Computed values

1. intermetallic CaZn2(121) (Imma): r2SCAN meta-GGA work function 3.34 eV
2. PdSi(011) [Pnma] on a CaTa4O11(11-22) [P6322] substrate: r2SCAN+rVV10 shortest distance across 1.66 Å, interface dipole 1.11 eV
3. Yb contact on InGaAs2(110): r2SCAN with HSE06 band edges (remark: this method failed a lab check: a barrier's change between two contacts on one III–V crystal; this method failed a lab check: a barrier's change between two nitrides or other such compounds on Si or Ge) electron barrier 0.0317 eV, hole barrier 0.487 eV
4. CaFI/HfNI van der Waals heterostructure: r2SCAN+rVV10 with HSE06 band edges (remark: this method failed a lab check: barrier for holes) hole barrier from the lower sheet into the upper 1.81 eV
5. Hf3Sc electrode on Al2O3: r2SCAN meta-GGA (remark: a learned potential made the glass) work function of the parted electrode 3.22 eV, unrelaxed work of separation 4.50 J/m²
6. Ag2F(10-10) [P-3m1] on a GeTe(100) [Fm-3m] substrate: r2SCAN+rVV10 (remark: this method failed a lab check: work of separation) work of separation 0.959 J/m²
7. PbI2/MoSTe van der Waals heterostructure: r2SCAN+rVV10 binding energy 12.0 meV/Å², spacing 3.87 Å, interface dipole -0.0176 eV
8. R-3c GaF3(01-12) on Pbca HfO2(001), fit 3: r2SCAN+rVV10 with HSE06 band edges valence offset (film less substrate) -2.50 eV, conduction offset (film less substrate) -0.744 eV